HSE12 predicts that ordered Mg0.25Hg0.75Te (space group I-42m) has a calculated lowest direct bandgap of 0.972 eV.
r2SCAN predicts that Ga3InTe2S2 (space group P3m1) ([1-100]–[11-20] shear strain: +1.12%) has a calculated lowest direct bandgap of 0.233 eV.